{"compound": "sulvanite copper niobium sulfide", "space_group": "No. 215", "system": "neutral Cu_Nb defect, 32 atoms/cell", "method": "DFT (PBEsol)", "total magnetic moment per cell [μ_B]": 1.998, "maximum spin magnetic moment on a single atom [μ_B]": 0.245}
{"compound": "Be₃O₄Sr", "space_group": "No. 190", "system": "neutral V_O defect (3-fold site), 48-atom cell, μ_i = μ_i(pure element)", "method": "DFT (PBE)", "formation energy E_f [eV]": 6.93}
{"compound": "Nb₂O₈VW", "space_group": "No. 10", "method": "r2SCAN meta-GGA", "density of states within about 0.4 eV of the Fermi energy [states/eV per atom]": 0.386, "spin polarization P close to the Fermi level [%]": 33.67, "maximum spin magnetic moment on a single atom [μ_B]": 1.252}
{"compound": "Al₅InP₆", "space_group": "No. 156", "method": "DFT (PBEsol)", "calculated largest eigenvalue gap in the neighborhood of the Fermi level [eV]": 1.266, "calculated energy gap between occupied and unoccupied states [eV]": 1.266}
{"compound": "ordered Hf₀.₇₅Ti₀.₂₅O₂", "space_group": "No. 215", "method": "MACE-MPA-0 (machine-learned potential)", "volume per atom [Å³ per atom]": 10.9}
{"compound": "Li₉N₂P", "space_group": "No. 166", "method": "DFT (PBEsol)", "remark": "doubtful: the cell and its end members may not have kept one structure", "mixing enthalpy with respect to P6/mmm Li₃N and P6/mmm Li₃P [meV/atom]": 57.36}
{"compound": "Ge₅SiTa₃", "space_group": "No. 5", "system": "(001) face, 13.5-Å-thick slab", "method": "DFT (PBEsol)", "vacuum work function [eV]": 4.75}
{"compound": "lithium aluminate", "space_group": "No. 92", "system": "neutral V_Al defect, 32-atom cell, μ_i = μ_i(pure element)", "method": "DFT (PBE)", "remark": "doubtful: it includes the strain energy of another functional's geometry", "formation energy E_f [eV]": 12.55}
{"compound": "ordered Sn₀.₅Ge₀.₅N", "space_group": "No. 46", "system": "(010) face, 11.5-Å-thick slab", "method": "HSE06@PBE", "calculated energy gap [eV]": 1.19}
{"compound": "Cd₂S₃SeZn₂", "space_group": "No. 156", "system": "Au_Cd defect (next to 1 S and 3 Se), 1 out of 8", "method": "HSE06 hybrid DFT", "calculated largest eigenvalue gap in the neighborhood of the Fermi level [eV]": 1.434, "calculated energy gap between occupied and unoccupied states [eV]": 0.000}
{"compound": "hexagonal LaCl3", "space_group": "P63/m", "system": "(0001) surface, 4.3 Å film", "method": "DFT (PBEsol)", "ionisation energy [eV]": 8.27}
{"compound": "epsilon-FeSi", "space_group": "P213", "system": "(001) surface, 8.8 Å film", "method": "DFT (PBEsol)", "surface energy per unit area [J m-2]": 2.53}
{"compound": "SSe₂Zn₃", "space_group": "No. 186", "system": "(101̄0) face, 3.4-Å-thick slab", "method": "DFT (PBE)", "surface energy per unit area [J m-2]": 0.23}
{"compound": "In₄SSeTe₂", "space_group": "No. 8", "system": "atomically thin sheet, 2 ML", "method": "PBE+D3(BJ)", "remark": "doubtful", "ionisation energy [eV]": 4.99}
{"compound": "PtSeTe", "space_group": "No. 164", "system": "(101̄0) face, 10.2-Å-thick slab", "method": "DFT (PBEsol)", "vacuum work function [eV]": 5.01}
{"compound": "C₂Mo₃N₂Ti", "space_group": "No. 164", "system": "(112̄0) face, 5.7-Å-thick slab", "method": "DFT-LDA", "density of states within about 0.2 eV of the Fermi energy [states/eV per atom]": 0.562}